Computed values

compound & space group & system & functional & IP [eV] \\
\hline
FrRhF6 & R-3 & (11-20) surface, 4.0 Å film & r²SCAN & 7.57 \\